Calculated properties

crystal; space group; system; functional; remark; result
V2S; P4/nmm; neutral S vacancy, 24-atom cell; r2SCAN+D3(BJ); -; "mean outward shift of the defect site's first shell of neighbours -0.013 Å; largest shift of a host atom 0.090 Å"
BiSb₃Se₄Te₂; #8; N at the Se position (N_Se) (site 2 of 4), on 1 of 12 sublattice sites; HSE06+D3(BJ); doubtful: it includes the strain energy of another functional's geometry; substitution energy 2.9 eV
PbSnPo₂; #166; (11-20) slab, 9.2 Å thick film; PBEsol; -; electron affinity 4.1 eV
Ir2CoAl4; R-3m; (0001) surface, 19.9 Å film; WC; doubtful: it includes the strain energy of another functional's geometry; surface energy 1.6 J/m²